We ran GGA-PBEsol on K2MnGeF6 (No. 148) and found that its magnetic moment is 0.5 μB/atom.